- Sn2Bi2Te5 in Cm, No. 8: DFT (PBEsol) (remark: without LO-TO splitting) maximum zone-center phonon frequency (no LO-TO splitting) 121 cm-1